Computed values

With HSEsol, we obtain for Br substituting for S in Sc3Te2S2 in P-1 (1 in 10) a DOS near E_F (about ±0.4 eV) of 0.290 states/eV per atom.

Calculations on MgLa2YN in P4/mmm with TM yield a DOS near E_F (about ±0.4 eV) of 0.850 states/eV per atom.

Calculations on a neutral Ir monovacancy (site 2 of 3) in La2Ir4CuSi3 in P-4m2 (30-atom supercell) with r2SCAN yield a DOS near E_F (about ±0.4 eV) of 0.492 states/eV per atom.

With HSE12s, we obtain for Ni substituting for Co in Sc3Co2Ga in P4/mmm (1 in 8) a DOS near E_F (about ±0.4 eV) of 0.378 states/eV per atom, a spin polarization around the Fermi energy of 18.04 %, a cell spin magnetic moment of 6.248 μB and a largest local spin magnetic moment μ_spin of 1.849 μB.

With r²SCAN+SOC, we obtain for an Al-on-Sn substitution in La5Ir2Sn in Fmmm (1 out of 4) a DOS near E_F (about ±0.4 eV) of 0.898 states/eV per atom.

Calculations on a neutral La monovacancy (next to 7 Sn) in La4AlSn3 in Pmm2 (32-atom supercell) with PBEsol yield a DOS near E_F (about ±0.4 eV) of 0.868 states/eV per atom.

Calculations on an O-on-N substitution (site 2 of 2) in Ta2WCN2 in P1 (1 out of 12) with HSE06 yield a DOS near E_F (about ±0.4 eV) of 0.148 states/eV per atom.

With r2SCAN, we obtain for a Ba-on-Sr substitution (site 2 of 2) in Sr3ScTa2O9 in P-3m1 (1 out of 6) a DOS near E_F (about ±0.4 eV) of 0.190 states/eV per atom.

Calculations on a neutral Mn monovacancy in Ca2MnRh3 in R-3m (36-atom supercell) with PBEsol yield a DOS near E_F (about ±0.4 eV) of 0.784 states/eV per atom, a spin polarization around the Fermi energy of 1.48 %, a cell spin magnetic moment of 3.045 μB and a largest local spin magnetic moment μ_spin of 3.140 μB.

Calculations on V3W in P4/mmm with MS0 yield a DOS near E_F (about ±0.4 eV) of 1.345 states/eV per atom.

With rVV10, we obtain for Cu2InBi2Se2O4 in I4/mmm a DOS near E_F (about ±0.4 eV) of 0.275 states/eV per atom.

With LDA, we obtain for Y6AsSb5 in C2/m a DOS near E_F (about ±0.4 eV) of 0.155 states/eV per atom.

With r2SCAN, we obtain for a neutral Cu monovacancy in CuTiGe in P6_3mc (36-atom supercell) a DOS near E_F (about ±0.4 eV) of 0.460 states/eV per atom.

Calculations on a neutral In monovacancy in Ni5InP in P4/mmm (28-atom supercell) with vdW-DF2 yield a DOS near E_F (about ±0.4 eV) of 0.913 states/eV per atom.

Calculations on neutral O at an interstitial site in Ti2TaW2N5 in P3m1 (40-atom supercell) with r2SCAN yield a DOS near E_F (about ±0.4 eV) of 0.376 states/eV per atom.

Calculations on a W-on-Sc substitution (site 2 of 3) in Sc3Se2 in Pnma (1 out of 24) with MS-PBEl yield a DOS near E_F (about ±0.4 eV) of 0.570 states/eV per atom.